Calculated properties

Calculations on BaPr2NiO5 in P4/mbm, tetragonal with r2SCAN meta-GGA yield a bulk modulus K of 139 GPa.
With r2SCAN meta-GGA, we obtain for AuAl in C2/m, monoclinic a bulk modulus K of 117 GPa.